r2SCAN predicts that niobium germanium carbide MAX phase (space group #194) has an interband ε2 (0.5 eV) of 37, an interband ε2 (0.75 eV) of 35, an interband ε2 (1 eV) of 35, an interband ε2 (1.25 eV) of 32, an interband ε2 (1.5 eV) of 31 and an interband ε2 (2 eV) of 19.
r2SCAN predicts that chromium(III) telluride (Cr2Te3) (space group #163) has an interband ε2 (3 eV) of 10 and an interband ε2 (5 eV) of 6.9.
r2SCAN predicts that P2 Ru3 Sc3 Si1 (space group #189) has an interband ε2 (3 eV) of 18 and an interband ε2 (5 eV) of 9.3.
r2SCAN gives Ca2 Ga6 Pd1 (space group #164) an interband ε2 (3 eV) of 12 and an interband ε2 (5 eV) of 5.6.
r2SCAN gives TiPd5Cu4 (space group P4/mmm) an interband ε2 (0.5 eV) of 71, an interband ε2 (0.75 eV) of 54, an interband ε2 (1 eV) of 47, an interband ε2 (1.25 eV) of 40, an interband ε2 (1.5 eV) of 35 and an interband ε2 (2 eV) of 23.
r2SCAN predicts that Y2Au3ZnAl4 (space group P-4m2) has an interband ε2 (3 eV) of 11 and an interband ε2 (5 eV) of 7.2.
r2SCAN gives Al1 Ni2 Ta1 (space group #194) an interband ε2 (3 eV) of 22 and an interband ε2 (5 eV) of 12.
r2SCAN gives Ge2 Ir1 Pr1 (space group #71) an interband ε2 (3 eV) of 13 and an interband ε2 (5 eV) of 11.
r2SCAN gives Ag1 Ni1 Sc2 (space group #123) an interband ε2 (3 eV) of 10 and an interband ε2 (5 eV) of 7.9.
r2SCAN predicts that niobium dioxide (NbO2) (space group #2) has an interband ε2 (0.5 eV) of 3.6, an interband ε2 (0.75 eV) of 4.5, an interband ε2 (1 eV) of 5.5, an interband ε2 (1.25 eV) of 5.1, an interband ε2 (1.5 eV) of 4.9 and an interband ε2 (2 eV) of 6.6.
r2SCAN predicts that Pd1 Pt4 Ti1 (space group #65) has an interband ε2 (0.5 eV) of 103, an interband ε2 (0.75 eV) of 54, an interband ε2 (1 eV) of 35, an interband ε2 (1.25 eV) of 37, an interband ε2 (1.5 eV) of 38 and an interband ε2 (2 eV) of 42.
r2SCAN+rVV10 predicts that Cu1 Sb1 Se3 (space group #36) has an interband ε2 (3 eV) of 8.0 and an interband ε2 (5 eV) of 9.4.
r2SCAN predicts that Ga2 Ir1 La8 (space group #12) has an interband ε2 (0.5 eV) of 93, an interband ε2 (0.75 eV) of 54, an interband ε2 (1 eV) of 43, an interband ε2 (1.25 eV) of 39, an interband ε2 (1.5 eV) of 34 and an interband ε2 (2 eV) of 25.
r2SCAN predicts that Au1 Ir1 Ti1 (space group #63) has an interband ε2 (3 eV) of 26 and an interband ε2 (5 eV) of 10.
r2SCAN predicts that Cu12GaGe3 (space group P4/mmm) has an interband ε2 (3 eV) of 8.1 and an interband ε2 (5 eV) of 7.1.
r2SCAN gives Al1 Cr8 V3 (space group #156) an interband ε2 (3 eV) of 29 and an interband ε2 (5 eV) of 8.9.